Simulation summary

Y2MnS4 (space group Cmc21, No. 36) was studied in r2SCAN (remark: not the ground state), where its largest local magnetic moment (spin contribution) equals 4.472 Bohr magnetons.
Within HSE06, O at the F position (O_{F}) (site 2 of 6) in a sheet of ZnBi2F12 (O doping level: 8.33%) (remark: doubtful: two programs disagree under PBEsol) is found to have a largest local magnetic moment (spin contribution) of 0.920 Bohr magnetons.